[a mean-field microkinetic model on optB88-vdW//rev-vdW-DF2 (worse than guessing on published processes)] thermal ALD of NiSi from sequential Ni(CO)₄ and then SiH₂Cl₂ pulses on mixed Ni/Si-terminated NiSi(010) (b < a < c axis setting), doses: 10 Pa for 2 s then 100 Pa for 10 s, with 5 s purges (remark: this model missed its lab check; growth from the precursor alone may be false; the model has no sink for the precursor's carbon, so any that stays limits growth; saturation is unsure, as dense layers rebuild the surface; unlimited, CVD-like growth from an endless supply of gas, off the film's composition, with solid C favoured): net Ni gain per ALD cycle at a substrate temperature of 200 °C = 200 atoms/nm², net Si gain per ALD cycle at a substrate temperature of 200 °C = 4.1 atoms/nm², net Ni gain per ALD cycle at a substrate temperature of 300 °C = 2500 atoms/nm², net Si gain per ALD cycle at a substrate temperature of 300 °C = 7.6 atoms/nm², net Ni gain per ALD cycle at a substrate temperature of 400 °C = 20000 atoms/nm², net Si gain per ALD cycle at a substrate temperature of 400 °C = 91 atoms/nm²